Calculated properties

Within r2SCAN+rVV10, Mo(C6H6)2 adsorbed on amorphous SiO2 with 4.1 OH per nm² (coverage 0.69 per nm², intact) (remark: one small patch, and a learned potential made the glass; the surface is metastable, as it has a lower form) is found to have an adsorbate net charge from Bader analysis of 0.11 e and a vacuum level shift upon adsorption of -0.33 eV. Within r2SCAN+rVV10, CHF3 adsorbed on amorphous Si3N4 with 4.3 NH2 and 4.3 NH per nm² (coverage 0.86 per nm², intact) (remark: one small patch, and a learned potential made the glass; the surface is metastable, as it has a lower form) is found to have an adsorbate net charge from Bader analysis of -0.05 e and a vacuum level shift upon adsorption of 0.45 eV. Within rev-vdW-DF2, SiHN(CH3)2 adsorbed on Si-terminated ZrSi2(021) (axes c < a < b) is found to have a q_ads (Bader) of -0.14 e, a work function change upon adsorption at one adsorbate per 0.92 nm² of -0.80 eV and a largest harmonic frequency of the adsorbed species of 3003 cm-1. MoO2(CH3)Cl/Mo(321) was studied in rev-vdW-DF2, where its q_ads (Bader) equals -2.22 e, its work function change upon adsorption at one adsorbate per 1.11 nm² equals -0.05 eV and its largest harmonic frequency of the adsorbed species equals 2971 cm-1. Within r2SCAN+rVV10, NH3 on Ge(100)-(2×1) with each dimer atom capped by a single H (adsorbed without dissociation, 0.78/nm²) is found to have an adsorbate net charge from Bader analysis of -0.01 e and a vacuum level shift upon adsorption of -0.23 eV. Within rev-vdW-DF2, O3 adsorbed on Rh(111) precovered with 9.9 O per nm² (1.01 nm² cell) (remark: the layer rearranges into a higher form than its reference, and a lower one may exist; it may split as it lands; the search may have missed a lower arrangement of the layer) is found to have a q_ads (Bader) of -0.64 e, a change in work function due to adsorption of 0.22 eV and a largest harmonic frequency of the adsorbed species of 794 cm-1. Al(CH3)3Br adsorbed on Al-terminated Al3Ta(110) was studied in rev-vdW-DF2, where its q_ads (Bader) equals -0.86 e, its work function change upon adsorption at one adsorbate per 1.4 nm² equals 0.61 eV and its largest harmonic frequency of the adsorbed species equals 3019 cm-1. BH3 adsorbed on bare Ir(111) (coverage 0.98 per nm², intact) was studied in r2SCAN+rVV10 (remark: at best metastable, as a reacted form is lower in r2SCAN+rVV10), where its adsorbate net charge from Bader analysis equals 0.03 e and its adsorbate-induced work function change equals -0.35 eV. PhSH adsorbed on bare Ru(0001) (adsorbed without dissociation, 0.99/nm²) was studied in r2SCAN+rVV10 (remark: at best metastable, as a reacted form is lower in r2SCAN+rVV10), where its adsorbate net charge from Bader analysis equals -0.58 e and its adsorbate-induced work function change equals -1.33 eV. Within rev-vdW-DF2, MoF2 on Si-terminated hexagonal MoSi2(10-11) is found to have a q_ads (Bader) of -0.57 e, a work function change upon adsorption at one adsorbate per 1.07 nm² of 0.40 eV and a largest harmonic frequency of the adsorbed species of 612 cm-1. Within rev-vdW-DF2, CNH on the Al/Rh-terminated (110) surface of RhAl is found to have a q_ads (Bader) of -0.11 e, a work function change upon adsorption at one adsorbate per 1.01 nm² of -0.77 eV and a largest harmonic frequency of the adsorbed species of 3644 cm-1. CH3C(O)CHC(CH2)O_ad on the mixed Co–Si termination of CoSi(100) already covered by Si adatoms at an areal density of 15.4 nm⁻² (periodic surface cell of 1.17 square nanometres) was studied in rev-vdW-DF2 (remark: the surface itself rearranges; an adsorbed state may be short-lived), where its q_ads (Bader) equals -2.54 e, its change in work function due to adsorption equals -0.27 eV and its largest harmonic frequency of the adsorbed species equals 3045 cm-1. Within r2SCAN+rVV10, SiCl4 on hydroxyl-covered monoclinic ZrO2 (-111) with μ1-OH, bridging OH and H2O densities of 2.3, 2.3 and 2.3 nm⁻², respectively (adsorbed without dissociation, 0.75/nm²) (remark: at best metastable, as a reacted form is lower in r2SCAN+rVV10; a bond of the surface opens) is found to have an adsorbate net charge from Bader analysis of 0.05 e and a vacuum level shift upon adsorption of 0.92 eV. Within r2SCAN+rVV10, SiH2(NMe2)2 adsorbed on bare C54-TiSi2(001) (adsorbed without dissociation, 0.64/nm²) (remark: the thin slab distorts; the surface is metastable, as it has a lower form) is found to have an adsorbate net charge from Bader analysis of -0.80 e and an adsorbate-induced work function change of -0.31 eV. Within rev-vdW-DF2, RuH(PF3)4 on Al-terminated RuAl(100) (remark: some starts fell apart, so it may be short-lived) is found to have a q_ads (Bader) of -1.23 e, a work function change upon adsorption at one adsorbate per 1.61 nm² of 0.71 eV and a largest harmonic frequency of the adsorbed species of 1678 cm-1. Within rev-vdW-DF2, atomic C surface species on the Si-terminated (111) face of CoSi2 (remark: the surface itself rearranges) is found to have a q_ads (Bader) of -1.67 e, a work function change upon adsorption at one adsorbate per 1.12 nm² of -0.14 eV and a largest harmonic frequency of the adsorbed species of 813 cm-1. atomic Ni adsorbed on Al/Ni-terminated NiAl(110) precovered with 6.4 Al(CH3) per nm² (0.94 nm² cell) was studied in rev-vdW-DF2, where its q_ads (Bader) equals -2.53 e, its change in work function due to adsorption equals 0.28 eV and its largest harmonic frequency of the adsorbed species equals 217 cm-1. Within r2SCAN+rVV10, HexSH adsorbed on amorphous Al2O3 with 7.2 OH per nm² (coverage 0.45 per nm², intact) (remark: one small patch, and a learned potential made the glass; the surface is metastable, as it has a lower form) is found to have an adsorbate net charge from Bader analysis of 0.03 e and a vacuum level shift upon adsorption of -0.33 eV. SiHF2 adsorption on Si-terminated MnP-type RhSi(011), axes ordered b < a < c was studied in rev-vdW-DF2, where its q_ads (Bader) equals 0.18 e, its work function change upon adsorption at one adsorbate per 1.58 nm² equals 0.22 eV and its largest harmonic frequency of the adsorbed species equals 1454 cm-1. AlCl3 on the clean diamond(100)-(2×1) surface with symmetric dimers (adsorbed without dissociation, 0.99/nm²) was studied in r2SCAN+rVV10 (remark: a lower magnetic state wasn't used; partly dissociated, with a bond stretched by over 18%), where its adsorbate net charge from Bader analysis equals 0.43 e and its vacuum level shift upon adsorption equals 0.25 eV. Within r2SCAN+rVV10, AlMe3 adsorbed on bare hexagonal La2O3(0001) (coverage 0.83 per nm², intact) is found to have an adsorbate net charge from Bader analysis of 0.02 e and a vacuum level shift upon adsorption of 0.43 eV. Within r2SCAN+rVV10, N2 adsorbed on bare θ-TaN(0001), ending in Ta (coverage 1.12 per nm², intact) (remark: the surface is metastable, as it has a lower form) is found to have an adsorbate net charge from Bader analysis of -1.90 e and an adsorbate-induced work function change of -0.11 eV. OH adsorbed on Sc/Si-terminated ScSi(010) (axes c < a < b) was studied in rev-vdW-DF2, where its q_ads (Bader) equals -0.75 e, its work function change upon adsorption at one adsorbate per 1.16 nm² equals 0.11 eV and its largest harmonic frequency of the adsorbed species equals 3614 cm-1. HfCl4 adsorbed on bare tetragonal SrTiO3(001), TiO2-ended (coverage 0.83 per nm², intact) was studied in r2SCAN+rVV10 (remark: the real surface's reconstruction is left out), where its adsorbate net charge from Bader analysis equals -0.02 e and its vacuum level shift upon adsorption equals 1.23 eV. Within r2SCAN+rVV10, ZnCl2 adsorbed on the bare (111) facet of Cu (adsorbed without dissociation, 1.14/nm²) (remark: at best metastable, as a reacted form is lower in r2SCAN+rVV10) is found to have an adsorbate net charge from Bader analysis of -0.44 e and an adsorbate-induced work function change of 0.23 eV. OSiO adsorbed on Al-terminated γ-TiAl(110) was studied in rev-vdW-DF2, where its q_ads (Bader) equals -2.55 e, its work function change upon adsorption at one adsorbate per 1.37 nm² equals -0.02 eV and its largest harmonic frequency of the adsorbed species equals 589 cm-1. CH3CCH2 on Si-terminated tetragonal WSi2(112) was studied in rev-vdW-DF2, where its q_ads (Bader) equals -0.66 e, its work function change upon adsorption at one adsorbate per 1.24 nm² equals -0.23 eV and its largest harmonic frequency of the adsorbed species equals 3088 cm-1. CH2 on the Al/Co-terminated (110) surface of CoAl was studied in rev-vdW-DF2, where its q_ads (Bader) equals -0.78 e, its work function change upon adsorption at one adsorbate per 0.91 nm² equals -0.35 eV and its largest harmonic frequency of the adsorbed species equals 2970 cm-1. adsorbed SiCl2OCH(CH2N(CH3)2)(CH3) on the Ni/Si-terminated (111) surface of NiSi was studied in rev-vdW-DF2, where its q_ads (Bader) equals -0.16 e, its work function change upon adsorption at one adsorbate per 1.54 nm² equals -0.52 eV and its largest harmonic frequency of the adsorbed species equals 3066 cm-1. Within rev-vdW-DF2, AlH/Ni(111) is found to have a q_ads (Bader) of 1.11 e, a work function change upon adsorption at one adsorbate per 0.85 nm² of -0.11 eV and a largest harmonic frequency of the adsorbed species of 1870 cm-1. CCHCH(O)CH2CC adsorbed on W(110) was studied in rev-vdW-DF2, where its q_ads (Bader) equals -3.00 e, its work function change upon adsorption at one adsorbate per 1.14 nm² equals -0.52 eV and its largest harmonic frequency of the adsorbed species equals 2998 cm-1. HNEt2 adsorbed on Si0.5Ge0.5(100)-(2×1), with one H on each dimer atom (adsorbed without dissociation, 0.82/nm²) was studied in r2SCAN+rVV10 (remark: one random arrangement of the alloy), where its adsorbate net charge from Bader analysis equals -0.01 e and its vacuum level shift upon adsorption equals -0.34 eV.